formula & symmetry & system & theory & remark & result \\
\hline
wurtzite zinc oxide & P6$_{3}$mc, no. 186 & Al-N pair (AlZn–NO) & HSE06 hybrid DFT & the host may rearrange around N_O(+3) & binding energy (positive if they attract) (Fermi level at the valence band's top) -1.56 eV \\
beta-gallium oxide & C2/m, no. 12 & Cl-F pair (ClO–FO) & PBE0 & - & binding energy (positive if they attract) (Cl_O(+1) + F_O(+1) → Cl_O–F_O(+2)) -0.22 eV \\